{"compound": "Ni(tmeda)Cl2 adsorbed on Ni(111)", "system": "tmeda: tetramethylethylenediamine", "method": "detailed balance with unit sticking on rev-vdW-DF2", "remark": "this method missed its lab check on binding energies; some starts fell apart, so it may be short-lived", "log10 k_des (s⁻¹) at 200 °C": -6.3, "log10 k_des (s⁻¹) at 300 °C": -2.4, "log10 k_des (s⁻¹) at 400 °C": 0.4}
{"compound": "(CH3)3CNH2* on Mo(111)", "method": "detailed balance with unit sticking on rev-vdW-DF2", "remark": "this method missed its lab check on binding energies", "log10 k_des (s⁻¹) at 200 °C": 2.9, "log10 k_des (s⁻¹) at 300 °C": 5.2, "log10 k_des (s⁻¹) at 400 °C": 6.9}
{"compound": "atomic I adsorbed on Sc/Si-terminated ScSi(010) (axes c < a < b)", "method": "detailed balance with unit sticking on rev-vdW-DF2", "remark": "this method missed its lab check on binding energies; the program warned about an electronic state", "log10 k_des (s⁻¹) at 200 °C": -26.7, "log10 k_des (s⁻¹) at 300 °C": -19.7, "log10 k_des (s⁻¹) at 400 °C": -14.7}
{"compound": "adsorbed SiCl3F on silicon-terminated MoSi2(10-11) (hexagonal polymorph)", "method": "detailed balance with unit sticking on optB88-vdW//rev-vdW-DF2", "remark": "the same calculation in rev-vdW-DF2 missed its lab check on binding energies", "log10 k_des (s⁻¹) at 200 °C": 11.2, "log10 k_des (s⁻¹) at 300 °C": 11.9, "log10 k_des (s⁻¹) at 400 °C": 12.4}
{"compound": "Si2Cl6 adsorbate on NiSi2(111), Si-terminated", "method": "detailed balance with unit sticking on optB88-vdW//rev-vdW-DF2", "remark": "the same calculation in rev-vdW-DF2 missed its lab check on binding energies", "log10 k_des (s⁻¹) at 200 °C": 10.7, "log10 k_des (s⁻¹) at 300 °C": 11.7, "log10 k_des (s⁻¹) at 400 °C": 12.4}
{"compound": "cyclo[CH2CH2CH2CH2CH2] adsorbed on Co(0001)", "method": "detailed balance with unit sticking on rev-vdW-DF2", "remark": "this method missed its lab check on binding energies", "log10 k_des (s⁻¹) at 200 °C": 10.5, "log10 k_des (s⁻¹) at 300 °C": 11.4, "log10 k_des (s⁻¹) at 400 °C": 12.0}
{"compound": "Ru(EtCp)(dmpd) adsorbed on Ru(10-15)", "system": "dmpd: 2,4-dimethylpentadienyl", "method": "detailed balance with unit sticking on rev-vdW-DF2", "remark": "this method missed its lab check on binding energies", "log10 k_des (s⁻¹) at 200 °C": -26.4, "log10 k_des (s⁻¹) at 300 °C": -18.7, "log10 k_des (s⁻¹) at 400 °C": -13.3}
{"compound": "HCHO adsorbate on the aluminum-terminated (001) face of θ-CuAl2", "method": "detailed balance with unit sticking on r2SCAN+rVV10//rev-vdW-DF2", "remark": "the same calculation in rev-vdW-DF2 missed its lab check on binding energies", "log10 k_des (s⁻¹) at 200 °C": -11.8, "log10 k_des (s⁻¹) at 300 °C": -6.7, "log10 k_des (s⁻¹) at 400 °C": -3.2}